crystal, space group, case, theory, remark, result, observed
NbAu, Cmme, -, PBEsol, -, density of states within about 0.4 eV of the Fermi level 0.614 states/eV per atom, -
(100)-oriented BaMgPtGe2 surface, I-4m2, 6.6 Å thick, SG4, doubtful: it includes the strain energy of another functional's geometry, surface energy 0.96 J/m², -
tetragonal PTO, -, -, r2SCAN, doubtful, lattice constant c 4.487 Å, "a = 3.896, c = 4.136 Å (tetragonal perovskite type)"
MnCoP6, C2/m, "neutral P antisite on the Co site (PCo), 32 atoms/cell", PBEsol, -, density of states within about 0.4 eV of the Fermi level 0.432 states/eV per atom; spin polarisation near the Fermi level -59.11 %; net spin moment of the cell 5.424 μB; largest spin moment on one atom 1.462 μB, -